Computed values

hexagonal PdRuSi in P6̄2m, +1% biaxial strain in the (0001) plane by DFT-PBEsol -> near-Fermi-level density of states (DOS, window half-width ≈ 0.2 eV) 0.905 states/eV per atom, spin polarization P close to the Fermi level -7.68 %, largest atomic spin magnetic moment 0.217 μ_B, energy relative to the unstrained structure 1.711 meV/atom, average in-plane normal stress (+ tensile, − compressive) 2.292 GPa
hexagonal HfN (hafnium nitride) in P6₃/mmc, on the lattice of NbN by r2SCAN+rVV10 -> near-Fermi-level density of states (DOS, window half-width ≈ 0.2 eV) 0.279 states/eV per atom, mean magnitude of the group velocity on the Fermi surface 5.626 10⁵ m/s